DFT results

- triclinic CuAu₇(SeO₃)₈ [P1, triclinic]: HSE06 calculated band gap including spin-orbit coupling 1.26 eV
- La12AgBiMg5Pt5O36 [P-1]: HSEsol calculated band gap including spin-orbit coupling 2.93 eV, volumetric mass density 8.07 g/cc, energy relative to competing phases 30 meV per atom